Computed values

Calculations on fcc nickel (spin-unpolarized) with DFT-PBEsol yield a relative energy E_rel (FM-initialized state taken as zero) of 52.12 meV per Ni atom.